| Compound | Symmetry | System | Functional | Substitution energy E_sub [eV] |
|---|---|---|---|---|
| ordered Sc0.5In0.5N | R3m | point defect O_N (site 2 of 8), substitution level 1/24 | PBEsol | -2.77 |